DFT results

[r2SCAN+rVV10] monoclinic Tl5PaS6 [#12]: bandgap calculated with spin–orbit coupling (SOC) = 0.00 eV
[r2SCAN shifted to the HSE06 gap] trigonal YMg2MnH8 [#164]: refractive index in the long-wavelength limit = 2.35, high-frequency dielectric constant ε_∞ = 5.54, refractive index at 589 nm = 2.51, double refraction at long wavelengths = 0.168, Δn at 589 nm = 0.210, direct absorption edge (α = 1 μm⁻¹) = 2.83 eV
[r2SCAN+rVV10] orthorhombic YTeSe [#71]: λ at the reflectance dip = 470 nm, reflectance at the dip minimum = 22 %
[r2SCAN] hexagonal Ba2La3Si3O12F [#176]: electron occupation of the 5p subshell per barium atom = 5.9, VBM-referenced center of mass of the occupied Ba 5p partial DOS = -9.98 eV, electron occupation of the 5d subshell per lanthanum atom = 1.1, VBM-referenced center of mass of the occupied La 5d partial DOS = -2.60 eV, electron occupation of the 4f subshell per lanthanum atom = 0.2, VBM-referenced center of mass of the occupied La 4f partial DOS = -1.64 eV
[r2SCAN] orthorhombic UPdSi [#62]: U-site μ_spin magnitude (incl. SOC) = 2.13 μ_B
[r2SCAN+rVV10] triclinic hydrazinium cadmium sulfate [#2]: electron occupation of the 3p subshell per sulfur atom = 1.2, VBM-referenced center of mass of the occupied S 3p partial DOS = -5.99 eV, electron occupation of the 2p subshell per oxygen atom = 4.9, VBM-referenced center of mass of the occupied O 2p partial DOS = -2.79 eV
[r2SCAN] monoclinic CrCoRu [#11]: principal EFG component V_zz at the Cr site = -0.80 ×10²¹ V/m², η_Q(Cr) = 0.04, Cr quadrupolar coupling magnitude = 2.90 MHz, highest-frequency Cr NQR line = 1.45 MHz, principal EFG component V_zz at the Co site = 1.13 ×10²¹ V/m², η_Q(Co) = 0.76
[r2SCAN] orthorhombic Ba4Pd5As5 [#63]: ΔE_f = -1.00 eV/atom